Relaxed structures from a DFT study of RuCp2 adsorbed on bare Si0.5Ge0.5(100), with buckled dimers (p(2×2))

They can include metastable forms and reference structures, such as a clean host or a free molecule. Learned potentials proposed many of the starting structures, and made any amorphous part.

A slab (C10Ge28H26RuSi28), relaxed in r2SCAN+rVV10 with the first 32 atoms held:
93
Lattice="11.0667 0 0 0 11.0667 0 0 0 31" pbc="T T F"
H 3.598 0.842 5.015
H 9.121 0.841 5.006
H 4.704 1.916 5.021
H 10.257 1.954 5.036
H 0.807 3.582 5.037
H 6.372 3.599 5.017
H 1.93 4.685 5.029
H 7.483 4.721 5.046
H 9.133 6.326 5.044
H 3.584 6.371 5
H 4.724 7.489 5.036
H 10.237 7.505 5.044
H 0.831 9.102 5.049
H 6.342 9.119 5.042
H 1.928 10.234 5.017
H 7.467 10.225 5.018
Ge 2.767 0 5.959
Ge 8.3 0 5.959
Si 0 2.767 5.959
Ge 5.533 2.767 5.959
Ge 2.767 5.533 5.959
Si 8.3 5.533 5.959
Si 0 8.3 5.959
Si 5.533 8.3 5.959
Si 1.383 1.383 7.343
Ge 6.917 1.383 7.343
Si 4.15 4.15 7.343
Ge 9.683 4.15 7.343
Si 1.383 6.917 7.343
Si 6.917 6.917 7.343
Ge 4.15 9.683 7.343
Ge 9.683 9.683 7.343
Si 5.537 0.021 8.722
Si 2.752 2.814 8.689
Si 0.074 5.516 8.699
Ge 5.504 5.527 8.721
Si 8.243 8.346 8.671
Ge 8.352 2.701 8.774
Ge 2.73 8.269 8.753
Ge 0.015 11.065 8.773
Ge 9.696 6.967 9.912
Si 6.908 4.101 9.996
Ge 4.141 1.42 10.062
Si 1.42 4.147 10.143
Si 1.38 9.652 10.135
Si 9.741 1.355 10.218
Ge 4.1 6.893 10.236
Ge 6.893 9.724 10.159
Si 8.274 5.556 11.11
Si 2.774 11.047 11.387
Si 0.107 2.714 11.495
Ge 5.579 2.82 11.519
Ge 11.033 8.249 11.51
Si 5.473 8.358 11.539
Ge 8.348 0.012 11.685
Ge 2.707 5.488 11.757
Ge 9.68 4.269 12.494
Si 6.944 6.842 12.521
Si 1.54 1.349 12.875
Si 4.029 9.7 12.879
Ge 4.229 4.085 13.147
Si 9.661 9.577 13.057
Ge 7.029 1.526 13.159
Ge 1.219 6.923 13.188
Si 4.867 0.673 13.665
Si 0.712 10.361 13.668
Si 6.202 5.25 14.035
Ge 8.616 7.6 14.013
Ge 8.015 3.657 14.139
Si 10.257 5.845 14.182
Ge 3.221 2.197 14.511
Ge 2.352 8.802 14.485
H 10.3 1.93 14.94
H 1.057 3.904 15.058
C 10.469 2.587 15.781
C 0.362 3.636 15.838
C 6.661 6.03 15.761
C 7.755 7.169 15.793
Ru 9.393 4.524 16.124
H 5.737 6.426 16.207
H 7.319 8.089 16.2
C 7.246 4.988 16.704
C 8.799 6.622 16.74
H 6.637 4.152 17.03
C 9.82 2.51 17.052
C 0.31 4.215 17.145
H 9.593 7.266 17.101
H 9.056 1.798 17.327
H 0.938 5.016 17.502
C 8.237 5.582 17.532
C 10.401 3.499 17.891
H 8.483 5.326 18.553
H 10.136 3.684 18.921

A slab (Ge28H16Si28), relaxed in r2SCAN+rVV10 with the first 32 atoms held:
72
Lattice="11.0667 0 0 0 11.0667 0 0 0 27" pbc="T T F"
H 3.598 0.842 5.015
H 9.121 0.841 5.006
H 4.704 1.916 5.021
H 10.257 1.954 5.036
H 0.807 3.582 5.037
H 6.372 3.599 5.017
H 1.93 4.685 5.029
H 7.483 4.721 5.046
H 9.133 6.326 5.044
H 3.584 6.371 5
H 4.724 7.489 5.036
H 10.237 7.505 5.044
H 0.831 9.102 5.049
H 6.342 9.119 5.042
H 1.928 10.234 5.017
H 7.467 10.225 5.018
Ge 2.767 0 5.959
Ge 8.3 0 5.959
Si 0 2.767 5.959
Ge 5.533 2.767 5.959
Ge 2.767 5.533 5.959
Si 8.3 5.533 5.959
Si 0 8.3 5.959
Si 5.533 8.3 5.959
Si 1.383 1.383 7.343
Ge 6.917 1.383 7.343
Si 4.15 4.15 7.343
Ge 9.683 4.15 7.343
Si 1.383 6.917 7.343
Si 6.917 6.917 7.343
Ge 4.15 9.683 7.343
Ge 9.683 9.683 7.343
Si 2.71 2.825 8.676
Si 0.05 5.516 8.704
Ge 5.533 5.524 8.722
Ge 2.763 8.264 8.742
Si 8.254 8.307 8.685
Si 5.538 11.063 8.723
Ge 0.001 0.048 8.757
Ge 8.345 2.725 8.786
Ge 4.103 1.416 9.995
Si 6.948 4.152 10.049
Ge 9.664 6.911 9.982
Si 1.422 9.718 10.038
Si 9.736 1.395 10.24
Si 1.356 4.134 10.152
Ge 4.157 6.89 10.234
Ge 6.896 9.665 10.164
Si 8.334 5.489 11.349
Ge 5.558 2.78 11.409
Ge 0.056 8.297 11.359
Si 2.781 11.058 11.375
Si 0.033 2.768 11.609
Si 5.527 8.304 11.627
Ge 8.329 11.058 11.623
Ge 2.705 5.498 11.655
Si 6.94 6.788 12.818
Si 1.517 1.359 12.864
Ge 9.621 4.209 12.923
Si 9.759 9.623 12.932
Si 4.031 9.687 12.871
Ge 6.953 1.484 13.025
Ge 4.07 3.984 13.048
Ge 1.305 7.013 13.018
Si 4.833 0.653 13.647
Si 0.784 10.356 13.615
Si 6.221 4.725 13.666
Ge 9.08 7.457 13.697
Si 10.686 5.88 14.363
Ge 3.147 2.19 14.536
Ge 7.936 3.228 14.54
Ge 2.395 8.765 14.48
